TaFe4Zn (F-43m)
functional: PBEsol+SOC
total magnetic moment per atom: 0.99 μB per atom